[PET-OMat-S (machine-learned potential)] VNbO5 (space group No. 9), uniaxially strained by +4.5% along [001]: average volume per atom = 12 Å^3/atom
[DFT-LDA] ordered In0.75Ga0.25Se (space group No. 8), uniaxially strained by +1.2% along [010] (remark: doubtful: the gap is so narrow that the bands may be crossed or inverted): calculated direct band gap = 0.084 eV